First-principles data

According to r²SCAN, a neutral Pt vacancy (next to 6 Pt and 6 Rh) in Rh3Pt5 intermetallic (I4/mmm) (32-site supercell) has a mean density of states in a window of roughly ±0.4 eV centred on EF of 1.474 states/eV per atom.
According to HSE06, a neutral Li vacancy in double perovskite La2LiSbO6 (40-atom host supercell, chemical potentials taken from the elemental phases) (remark: doubtful: it includes the strain energy of another functional's geometry) has a formation enthalpy of 6.13 eV.
At the HSEsol level, Ir2CoNiAl4 intermetallic (P4/mmm) shows a mean density of states in a window of roughly ±0.4 eV centred on EF of 0.198 states/eV per atom, a spin polarization near the Fermi level of 30.32 % and a maximum atom-resolved spin moment of 1.343 μ_B.
According to HISS, SnGeO3 (R-3) has a calculated VBM–CBM gap of 3.02 eV.